| Formula | Space group | Theory | Remark | Mean electron effective mass [m_e] |
|---|---|---|---|---|
| LiNbPtHg | F-43m, no. 216 | WC | - | 2.30 |
| Ba2In2O5 | P4/mmm | r2SCAN+rVV10 | - | 0.21 |
| YIn2ScO6 | P1, no. 1 | vdW-DF3-opt1 | - | 0.35 |
| In4Al3P6As | R3m, no. 160 | DFT (r2SCAN) | - | 0.39 |
| CaLaAsSe | R3m, no. 160 | r2SCAN+D3(BJ) | - | 0.35 |
| BeAg2GeO4 | I-4 | DFT (r2SCAN) | - | 0.32 |
| CsRbSe | F-43m | DFT (r2SCAN) | - | 0.34 |
| LiH4WNS4 | I-4, no. 82 | r2SCAN+D3(BJ) | - | 0.90 |
| BaMgO2 | P4/nmm | DFT (r2SCAN) | - | 0.52 |
| Sr2SH2 | I4/mmm, no. 139 | DFT (LDA) | - | 0.41 |
| Cs4OCl2 | I4/mmm, no. 139 | DFT (PBEsol) | - | 0.44 |
| Cs3TaS2Se2 | Fmm2 | DFT (r2SCAN) | - | 0.99 |
| In2Si4O11 | P-1, no. 2 | r2SCAN+rVV10 | - | 0.59 |
| HfSi2GeO8 | Cmmm, no. 65 | TASK | doubtful | 0.71 |
| BaSr2Tl3S3Cl3 | Cm, no. 8 | DFT (LDA) | - | 0.32 |
| NaGaSSe | I2_12_12_1, no. 24 | DFT (PBEsol) | - | 0.23 |
| InScGe2O7 | C2 | optB88-vdW | - | 0.37 |
| ScAsS3 | R3c, no. 161 | BLYP | - | 1.26 |
| Ba4Sb3AsO14 | C2/m | DFT (PBEsol) | - | 0.32 |
| ordered Mg0.25Hg0.5Zn0.25Te | Pmm2, no. 25 | DFT (r2SCAN) | - | 0.07 |
| ordered Mg0.25Cd0.75S0.25Te0.75 | P3m1, no. 156 | DFT (LDA) | - | 0.09 |
| ordered YSc0.5Ga0.5N2 | Pmmm, no. 47 | DFT (PBEsol) | - | 0.18 |
| Ba2YAuO6 | Fm-3m | DFT (LDA) | doubtful | 0.47 |
| NbPtIn | F-43m, no. 216 | hybrid DFT (HSE06) | - | 0.18 |